Simulation summary

| compound | symmetry | functional | remark | result | experiment |
|---|---|---|---|---|---|
| Pnma NiGe(001) deposited on Cmc2$_{1}$ Zn$_{2}$PN$_{3}$(100) | - | r2SCAN+rVV10 with HSE06 band edges | this method failed a lab check: a barrier's change between two metals on one substrate | electron barrier height 2.15 eV; hole barrier height 2.06 eV | - |
| tetragonal Ti$_{3}$Ge$_{2}$ | P4/mbm | DFT-r2SCAN | the magnetic order is undecided | magnetization M 0.00 μB/atom | - |
| P6$_{3}$/mmc AuSn(0001)/R$\bar{3}$m Ca$_{2}$PI(0001) interface | - | r2SCAN+rVV10 | this method failed a lab check: work of separation | work per unit area to separate the interface into two free surfaces 0.741 J m-2 | - |
| ML HfSe$_{2}$/Y(0001) interface | - | r2SCAN+rVV10 | the sheet didn't stay whole | rigid work of separation 2.39 J m-2; interface distance d 2.01 Å; work function Φ of the contact 3.24 eV; vacuum level (VL) shift due to the added sheet 1.46 eV | - |
| Fm-3m TiN(100) on I4/mmm Ba2ZrO4(001) | - | r2SCAN+rVV10 | this method failed a lab check: work of separation | work per unit area to separate the interface into two free surfaces 0.952 J m-2 | - |
| P6/mmm TiB2(10-12) on Cmcm Zr3AlN(021) | - | r2SCAN+rVV10 | - | work per unit area to separate the interface into two free surfaces 4.67 J m-2; minimum distance across the interface d$_{min}$ 2.19 Å; V$_{CPD}$ 1.08 eV | - |
| P4$_{2}$/mnm ZnF$_{2}$(110)/F$\bar{4}$3m InSb(110) interface | - | r2SCAN+rVV10 | - | work per unit area to separate the interface into two free surfaces 0.734 J m-2; minimum distance across the interface d$_{min}$ 2.27 Å; dipole potential step across the interface 1.14 eV | - |
| Fm$\bar{3}$m Au(110)/Ama2 Sr$_{2}$SnS$_{4}$(010) interface | - | r2SCAN+rVV10 | this method failed a lab check: work of separation | work per unit area to separate the interface into two free surfaces 0.874 J m-2 | - |
| R$\bar{3}$m YOF(0001)/F$\bar{4}$3m ZnS(111)A interface | - | r2SCAN+rVV10 | - | work per unit area to separate the interface into two free surfaces 0.699 J m-2; minimum distance across the interface d$_{min}$ 2.16 Å; dipole potential step across the interface -0.337 eV | - |
| P31c Ge$_{3}$N$_{4}$(10$\bar{1}$0)/Pm$\bar{3}$m BaSnO$_{3}$(110) interface | - | r2SCAN+rVV10 | - | work per unit area to separate the interface into two free surfaces 1.69 J m-2; minimum distance across the interface d$_{min}$ 1.83 Å; dipole potential step across the interface 1.37 eV | - |
| Fm$\bar{3}$m GdSb(100)/F$\bar{4}$3m GaAs(110) interface | - | r2SCAN+rVV10 | - | minimum distance across the interface d$_{min}$ 2.69 Å; dipole potential step across the interface -0.585 eV | - |
| Ir(111)/MgCO$_{3}$(10$\bar{1}$4) interface | - | r2SCAN+rVV10 | this method failed a lab check: a work of adhesion's change between two substrates | reversible work per unit area to separate the interface into two free surfaces 0.570 J m-2; work of adhesion (lesser of the work of separation and twice the metal surface energy) 0.565 J m-2; Young contact angle θ$_{Y}$ 144 deg | - |
| P2$_{1}$/c SrBiO$_{3}$(011)/Cm InGa$_{3}$N$_{4}$(010) [wurtzite (11-20)] interface | - | r2SCAN+rVV10 | - | work per unit area to separate the interface into two free surfaces 1.32 J m-2; minimum distance across the interface d$_{min}$ 1.86 Å; dipole potential step across the interface -2.03 eV | - |
| Fm-3m ScSe(100) on F-43m TiPtSn(100) | - | r2SCAN+rVV10 | - | minimum distance across the interface d$_{min}$ 2.62 Å; dipole potential step across the interface -1.36 eV | - |
| junction between GaN and In$_{0.1875}$Al$_{0.8125}$N grown on GaN(10$\bar{1}$0) | - | HSE06 + SOC | - | conduction-band offset (In$_{0.1875}$Al$_{0.8125}$N minus GaN) 0.216 eV; theoretical E$_{g}$(GaN) 3.22 eV | - |
| I$\bar{4}$2d CuBS$_{2}$(110)/C2/c Y$_{2}$SiO$_{5}$(20$\bar{1}$) interface | - | r2SCAN+rVV10 | - | work per unit area to separate the interface into two free surfaces 0.720 J m-2; minimum distance across the interface d$_{min}$ 1.41 Å; dipole potential step across the interface 0.842 eV | - |
| Ca2(CO3)F2 | Pbcn | r2SCAN+rVV10 | - | ρ$_{calc}$ 3.23 g/cm^3; signed distance to the hull of all other phases (positive above) 7 meV per atom; cohesive energy 5.96 eV atom⁻¹ | density = 3.1 g/cm³ (brenkite, specific gravity) |
| Pm$\bar{3}$m ScPd$_{3}$(110)/Im$\bar{3}$m Mo(110) interface | - | r2SCAN+rVV10 | - | work per unit area to separate the interface into two free surfaces 4.09 J m-2; minimum distance across the interface d$_{min}$ 2.54 Å; V$_{CPD}$ -0.166 eV | - |
| MoO_x-inserted amorphous SiO$_{2}$/HfO$_{2}$ | - | DFT-r2SCAN | a learned potential made the glass | energy per cation relative to the crystalline oxide -0.066 eV | - |
| I4/mcm Mo$_{2}$B(001)/F$\bar{4}$3m GaP(110) interface, lattice match 2 | - | r2SCAN+rVV10 | this method failed a lab check: work of separation | work per unit area to separate the interface into two free surfaces 3.57 J m-2 | - |
| Cm B$_{4}$C(010)/R$\bar{3}$ Zn$_{2}$SiO$_{4}$(11$\bar{2}$0) interface | - | r2SCAN+rVV10 | - | work per unit area to separate the interface into two free surfaces 3.37 J m-2; minimum distance across the interface d$_{min}$ 1.43 Å; dipole potential step across the interface -0.893 eV | - |
| film of I4/mmm BaO$_{2}$(001) on I$\bar{4}$ Cu$_{2}$ZnSnS$_{4}$(001), lattice match 2 | - | r2SCAN+rVV10 with HSE06 band edges | - | valence-band offset (BaO$_{2}$ minus Cu$_{2}$ZnSnS$_{4}$) -1.35 eV; conduction-band offset (BaO$_{2}$ minus Cu$_{2}$ZnSnS$_{4}$) 1.17 eV | - |
| Mo(110)/B$_{2}$O$_{3}$(01$\bar{1}$1) interface | - | r2SCAN+rVV10 | - | interface spacing 1.98 Å | - |
| stack of two ZrGeTe monolayers | - | r2SCAN+rVV10 | - | normal stiffness 40.7 GPa/nm; shear stiffness per unit area 45.3 GPa/nm; interlayer gap between outermost atomic planes 2.87 Å | - |
| InSe on GaSe | - | HSE06 with r2SCAN's spin-orbit shift | - | theoretical E$_{g}$(GaSe) 2.98 eV; theoretical E$_{g}$(InSe) 2.39 eV | - |
| P6$_{3}$/mmc Co(0001)/R$\bar{3}$m SnSb$_{2}$Te$_{4}$(0001) interface | - | r2SCAN+rVV10 | - | minimum distance across the interface d$_{min}$ 2.62 Å; dipole potential step across the interface 0.718 eV | - |
| P63mc BeO(0001)A on R-3c LaAlO3(10-11), fit 2 | - | r2SCAN+rVV10 with HSE06 band edges | - | valence-band offset (BeO minus LaAlO$_{3}$) -3.88 eV; conduction-band offset (BeO minus LaAlO$_{3}$) 0.472 eV | - |
| cubic pyrochlore Ca$_{2}$Nb$_{2}$O$_{7}$ | - | DFT-r2SCAN | - | theoretical smallest direct band-gap energy E$_{g}$,dir 1.98 eV | - |
| P63mc BeO(11-20) on R-3m BaTiF6(11-20) | - | r2SCAN+rVV10 with HSE06 band edges | - | valence-band offset (BeO minus BaTiF$_{6}$) 2.85 eV; conduction-band offset (BeO minus BaTiF$_{6}$) 5.81 eV | - |
| C2/m NbAs$_{2}$(20$\bar{1}$)/Fm$\bar{3}$m Au(110) interface, lattice match 3 | - | r2SCAN+rVV10 | - | work per unit area to separate the interface into two free surfaces 1.91 J m-2; minimum distance across the interface d$_{min}$ 2.44 Å; V$_{CPD}$ -0.0220 eV | - |
| P$\bar{6}$m2 NbN(10$\bar{1}$0)/F$\bar{4}$3m BP(100) interface | - | r2SCAN+rVV10 | - | minimum distance across the interface d$_{min}$ 1.44 Å; dipole potential step across the interface 0.876 eV | - |
| R$\bar{3}$m Bi(0001) deposited on R$\bar{3}$m RbLuO$_{2}$(10$\bar{1}$4) | - | r2SCAN+rVV10 with HSE06 band edges | this method failed a lab check: a barrier's change between two metals on one substrate | electron barrier height 3.40 eV; hole barrier height 1.77 eV | - |